DFT results

r²SCAN predicts that LuRhSn [P$\bar{6}$2m] has a magnetic moment per atom of 0.00 μ_B/atom.
r²SCAN gives stillwellite-type strontium boroarsenate a magnetic moment per atom of 0.00 μ_B/atom.
r²SCAN predicts that B-vanadia has a magnetic moment per atom of 0.00 μ_B/atom.
r²SCAN gives Ag$_{6}$HIn$_{2}$ [Fm$\bar{3}$m] a magnetic moment per atom of 0.00 μ_B/atom.
r²SCAN gives Cu$_{3}$P$_{4}$Sr$_{2}$Ta [P4$_{2}$/mcm] a magnetic moment per atom of 0.00 μ_B/atom.
r2SCAN+rVV10 predicts that Mo$_{2}$PoSe$_{4}$ [P$\bar{3}$m1] has a magnetic moment per atom of 0.00 μ_B/atom.
r2SCAN+rVV10 predicts that Ba$_{2}$Cl$_{7}$Y [P2$_{1}$/c] has a magnetic moment per atom of 0.00 μ_B/atom.
r²SCAN gives CuF$_{6}$ScZn [R3] a magnetic moment per atom of 0.00 μ_B/atom.
r²SCAN gives Ag4SiO4 [P42/n] a magnetic moment per atom of 0.00 μ_B/atom.
HSE predicts that Tl2CdO2 [P-3m1] has a magnetic moment per atom of 0.00 μ_B/atom.
r²SCAN predicts that PbFCl-type lanthanum fluoroselenide [P4/nmm] has a magnetic moment per atom of 0.00 μ_B/atom.
r²SCAN gives Na$_{3}$RhSi [P4/mmm] a magnetic moment per atom of 0.00 μ_B/atom.
r²SCAN predicts that Rb3VO4 [I-42m] has a magnetic moment per atom of 0.00 μ_B/atom.
r²SCAN predicts that L21 Cu$_{2}$InLa has a magnetic moment per atom of 0.00 μ_B/atom.
HSE predicts that Lu2O2Se [P-3m1] has a magnetic moment per atom of 0.00 μ_B/atom.
r²SCAN gives MgZrO3 [R3c] a magnetic moment per atom of 0.00 μ_B/atom.